First-principles data

r²SCAN gives an O atom (neighbours Ga at 1.84 Å (which has 4 O), In at 2.10 Å (6 O), In at 2.12 Å (5 O); 2.5 Å from the defect) at interstitial H (charge -1; as H on metal; nearest metals Zn at 1.8 Å, In at 2.0 Å, In at 2.4 Å, Ga at 2.7 Å and Ga at 2.7 Å) in InGaZnO4 (amorphous, quench rate = 3 K/ps) (remark: such values missed their lab check; a learned potential made the glass; usually not the lowest form at this charge) an electric quadrupole coupling constant C_Q of the O-17 nucleus of 3.60 MHz and an EFG asymmetry parameter η of 0.45.